- InAlN₂ (Pmm2, #25), Sc substituting for In (site 1 of 2), site fraction 1/12: DD-RSH-CAM theoretical widest DOS gap near the Fermi level EF 2.500 eV, theoretical energy gap between occupied and unoccupied states 2.500 eV [measured: Al0.5In0.5N (alloy, wurtzite, P63mc): optical gap 2.56 eV (film, sputtered on sapphire, degenerate n-type 10^20-10^21 cm-3, Burstein-Moss shifted)]